First-principles data

HSE06 on r²SCAN geometries predicts that an O atom (bonded to 3 In and 1 Ga at 1.91 to 2.25 Å) in In-Ga-O in the amorphous phase (In:Ga at. ratio 3:1) (defect-free, quenched sample 8) (remark: such values missed their lab check; a learned potential made the glass) has a NQCC C_Q for ¹⁷O of -2.44 MHz.

r2SCAN meta-GGA predicts that La on Sr's site next to a vacancy of Ti in tetragonal SrTiO3 in I4/mcm (charge -3) (remark: such values missed their lab check, which had only other elements) has an initial-state chemical shift of the Ti 2p binding energy with respect to the defect-free host, averaged over 2 atoms located 3.3 Å from the center of the defect of -0.52 eV, an initial-state chemical shift of the strontium 3d binding energy for one atom 4.0 Å from the centre of the defect, referenced to the perfect lattice of 0.08 eV and an initial-state chemical shift of the Ti 2p binding energy with respect to the defect-free host, averaged over 3 atoms located 4.9 Å from the center of the defect of -0.63 eV.

HSE06 on r²SCAN geometries predicts that an In atom (bonded to 5 O at 2.06 to 2.39 Å) in amorphous In-Ga-Zn oxide (In:Ga:Zn = 1:2:1) (defect-free, quenched sample 6) (remark: such values missed their lab check, which had only other elements; a learned potential made the glass) has a ¹¹⁵In nuclear quadrupole coupling constant (C_Q) of -343 MHz.

transition-state theory with Eckart tunneling on ωB97M-V//ωB97X-D3(BJ) gives the gas-phase protolysis Ti(N(CH3)2)3Cp + CH3OH → Ti(N(CH3)2)2(CH3O)Cp + HN(CH3)2 (remark: this method missed its lab check on rates) a common logarithm of the high-pressure limiting rate coefficient in cm³ molecule⁻¹ s⁻¹ at 100 °C of -19.0, a common logarithm of the high-pressure limiting rate coefficient in cm³ molecule⁻¹ s⁻¹ at 200 °C of -18.4, a common logarithm of the high-pressure limiting rate coefficient in cm³ molecule⁻¹ s⁻¹ at 300 °C of -17.9 and a common logarithm of the high-pressure limiting rate coefficient in cm³ molecule⁻¹ s⁻¹ at 400 °C of -17.5.

r2SCAN meta-GGA gives Fe_Al in tetragonal Al₃Ru₂ in #139 (the lowest of the inequivalent sites) a Fe Bader charge of 0.52 e, a magnetic moment on the Fe atom of 3.07 μB, a trace of the relaxation volume tensor of -0.8 Å3, a nearest Fe–Ru separation of 2.63 Å and a nearest Fe–Al separation of 2.78 Å.

HISS predicts that interstitial oxygen near the interface between amorphous Al₂O₃ and the underlying amorphous SiO₂ (5.5 Å into the amorphous SiO2 from interface 1, bonded to 2 Si at charge +1, bonded to 2 Si at charge -2, Fermi level at the VBM of amorphous Al2O3, against O2 molecules) (remark: one site in one model; includes a wider rearrangement of the stack; the defect moves or rebonds away from this site; its depth differs with its charge; not checked against measurements) has an E_form(q = -1) of 4.04 eV.

HSE06 hybrid DFT gives the Al_Hf–Zr_Hf complex in baddeleyite-type hafnium dioxide (charge 0, spin 1/2, about C1 symmetry, nucleus: O with 3 Hf at 2.04 to 2.17 Å, 2.74 Å from the atom with the most spin) (remark: a lower, rearranged state exists) a ¹⁷O HFC principal value Aii (lowest in magnitude) of -1.63 MHz, a ¹⁷O principal hyperfine coupling constant (middle by magnitude) of -1.96 MHz, a ¹⁷O A-tensor eigenvalue of largest magnitude of -23.1 MHz and a core spin-polarisation contribution to A_iso(¹⁷O) of 5.82 MHz.

transition-state theory with Eckart tunneling on r²SCAN-D4//ωB97X-D3(BJ) predicts that the gas-phase ligand exchange Ir(acac)(cod) + Al(CH3)2Cl → Ir(cod)Cl + Al(acac)(CH3)2 (acac: acetylacetonate, cod: 1,5-cyclooctadiene) (remark: not checked against measurements; in ωB97M-V at 300 °C it's limited by collisions, so only an upper bound; one step's saddle wasn't found in DFT; overstated, as the saddle lies below the reactants; the pair may be trapped as a complex) has a common logarithm of the high-pressure limiting rate coefficient in cm³ molecule⁻¹ s⁻¹ at 100 °C of -9.6, a common logarithm of the high-pressure limiting rate coefficient in cm³ molecule⁻¹ s⁻¹ at 200 °C of -9.6, a common logarithm of the high-pressure limiting rate coefficient in cm³ molecule⁻¹ s⁻¹ at 300 °C of -9.8 and a common logarithm of the high-pressure limiting rate coefficient in cm³ molecule⁻¹ s⁻¹ at 400 °C of -10.5.

PW6B95-D3(BJ)//ωB97X-D3(BJ) gives the reactant-side complex (gas-phase protolysis, W(OH)₂Br₃ + H₂O → W(OH)₃Br₂ + HBr) (doublet) (remark: not checked against measurements; strong spin-orbit coupling is left out) a H_rel (298 K, separated reactants as zero) of -67.5 kJ/mol.

B2GP-PLYP-D3(BJ)//ωB97X-D3(BJ) predicts that the gas-phase dissociative ionization e⁻ + Sb(NEtMe)2(OH) → Sb(NEtMe)2⁺ + OH + 2 e⁻ (remark: not checked against measurements) has a thermodynamic threshold (T = 0 K) of 9.41 eV.

r²SCAN+rVV10 on r²SCAN geometries predicts that one impact of a neutral 50 eV Kr atom on bare Si(100)-p(2×2) surface with asymmetric dimers (incident along the normal, aimed at a point 0.1 Å from the highest Si atom, on a line that passes 0.10 Å from Si at the top and 1.82 Å from Si 1.4 Å below the top, slab at 0 K) (remark: not checked against measurements; the slab is thin for this impact; not converged with the k-mesh; one trajectory, not a mean) has a lasting energy change of the relaxed slab holding the Kr and whatever left it, at rest, relative to the untouched slab and the free projectile of 12.49 eV.

r²SCAN-D4//ωB97X-D3(BJ) gives the reactant complex of the gas-phase abstraction Ti(CH3)Cl3 + CH3 → Ti(CH2)Cl3 + CH4 (doublet) (remark: not checked against measurements) a H_rel (298 K, separated reactants as zero) of -2.4 kJ/mol.

HSE06 hybrid DFT predicts that Cr migration by the interstitial mechanism in wurtzite BeO in P63mc (path: the lowest for long-range travel within one plane, charge +3) (remark: a rival form or path lies close; not checked against measurements) has a migration volume (positive if pressure raises the barrier) of -0.8 Å3.

HSE06 hybrid DFT gives the Ge_Si–Va_O complex in α-quartz silicon dioxide (net spin 0 μB at charge 0 and 1 μB at charge -1) (remark: the same atoms are lower as another defect; such values missed their lab check) a Franck–Condon relaxation energy in charge state 0 after a vertical transition from charge state -1 of 1.98 eV, a Huang–Rhys factor in charge state 0, starting from the geometry of charge state -1 of 82, an accepting-mode phonon energy ħΩ for charge state 0, along the 0/-1 configuration coordinate of 21 meV, an accepting-mode phonon energy ħΩ for charge state -1, along the 0/-1 configuration coordinate of 23 meV and a free-to-bound emission linewidth at 0 K (hole capture in charge state -1) of 0.62 eV.

PBEsol on rescaled r²SCAN geometries gives an extra C atom in amorphous Ti35Si22N43 (in one cell, at the highest saddle of the easiest endless path, with nearby atoms Si 1.79, Si 1.94, Ti 1.94 Å away, without zero-point energy) (remark: not checked against measurements; for H in metallic glasses such barriers are mostly above the measured ones; a learned potential made the glass) a permeation barrier per C atom with respect to diamond of 2.02 eV.

ωB97X-D3(BJ) gives the gas-phase ligand exchange TiHI3 + SiH4 → TiH2I2 + SiH3I a d(Ti–H) of the new bond in the first product of 1.67 Å, a Mayer bond index for the Ti-H bond formed in the first product of 0.98, a q_Hirshfeld(Ti) in product 1 of 0.34 e, a length of the newly formed Si–I bond in the second product of 2.42 Å, a second-product Mayer bond order for the newly created Si–I bond of 1.14 and a Hirshfeld atomic charge of Si in the second reaction product of 0.28 e.

HSE06 on r²SCAN geometries gives an O atom (bonded to 2 Ga and 2 Zn; to 2 Ga and 1 Zn without the defect; 3.35 Å from the defect) at interstitial H (charge -1; as a hydroxyl; nearest metals Zn at 2.3 Å, Zn at 2.5 Å, Zn at 2.5 Å, Zn at 2.6 Å and Ga at 2.9 Å) in amorphous mixed oxide of indium, gallium and zinc in the atomic proportions 1:1:4 (remark: such values missed their lab check; a learned potential made the glass; it may ionize in a larger cell; metals trap two of the electrons, and in HSE06 such forms are almost never as stable as charge +1; includes a lasting rearrangement of the glass) a NQCC C_Q for ¹⁷O of 4.70 MHz.

HSE06 on r²SCAN geometries gives a primary knock-on oxygen atom in disilicon dinitride oxide (Si₂N₂O) (sinoite structure, axes c < b < a, bonded to 2 Si, 200-atom cell at 0 K, kicked about 3° off [001], 79° from pointing at a bonded neighbour, on a line that passes 0.2 Å from the O atom 4.8 Å ahead, one trajectory after a recoil of 17.2 eV) (remark: not checked against measurements) an excess energy of the relaxed damaged cell over the undamaged cell of 8.60 eV.

DFT (PBEsol) predicts that the antipolar Pbca polymorph of Hf₀.₅Zr₀.₅O₂ containing 3.12% scandium in its cation sublattice and 1.56% hydrogen in its anion sublattice (stress-free, one quasi-random Zr16Hf15ScO63H cell) (remark: not checked against measurements) has an energy referenced to the polar Pca21 structure of -10.5 meV per formula unit.

r2SCAN meta-GGA predicts that Geᵢ in cubic ruthenium monosilicide (RuSi) in #221 (remark: not checked against measurements; it pushes an atom of Si off its site) has a solution energy of Ge relative to bulk Ge of 7.69 eV.

PBEsol ΔSCF on r²SCAN+rVV10 geometries gives a C atom (bonded to 2 F, and to 3 Mo of the surface) of intact adsorbed CF2 on bare (110)-oriented molybdenum surface (coverage 0.89 per nm²) (remark: not checked against measurements; at best metastable, as a reacted form is lower) a XPS chemical shift of C 1s vs. C bonded to 2 F in CF₂(g) (adsorbate-free surface work function added) of -6.57 eV.

HSE06 on r²SCAN geometries predicts that an O atom (bonded to 4 In; 2.94 Å from the defect) at interstitial H (charge +1; as a hydroxyl; nearest metals Zn at 2.5 Å, In at 2.6 Å, In at 2.7 Å, In at 2.9 Å and In at 3.1 Å) in amorphous In-Zn oxide (In:Zn = 5:1) (remark: such values missed their lab check; a learned potential made the glass; the sign means little, as η is near 1) has a NQCC C_Q for ¹⁷O of 3.33 MHz.

HISS predicts that one H₂O impurity, intact or dissociated to a hydroxyl pair, in a-Ga-Zn-O (Ga:Zn = 5:1) (at a site beside a void where it rests at charge 0 as a whole molecule, with O bonded to Ga at 2.14 Å) (remark: a learned potential made the glass; not checked against measurements, and a related check on crystals missed; one site in one model) has an energy of the dissociated state (two OH groups) relative to the molecular state of -0.12 eV.

r2SCAN meta-GGA predicts that a Ga dangling bond (backed by two As and one O) near the interface of Al2O3 on cation-terminated In0.5Ga0.5As(001) (0.5 Å into the In0.5Ga0.5As from interface 2, the lower cation-terminated (001) face of In0.5Ga0.5As against Al2O3, total charge -1, reaction: Ga-H → H in one of that atom's back bonds) (remark: one path at one site in one model; the bonds that change differ from those named; not checked against measurements) has an activation barrier in the forward direction of 1.26 eV, an Ea,rev of 0.42 eV and an energy of reaction (final minus initial state) of 0.85 eV.